Simulation summary

Calculations on InGa₂Al₂As₅ (Imm2) with HSE06 hybrid DFT yield a computed band gap of 1.5 eV.